DFT results

When Ta$_{4}$Cu$_{2}$O$_{11}$ (space group P2$_{1}$/c, No. 14) is calculated with r2SCAN+U, the V/N is 12 Å³/atom.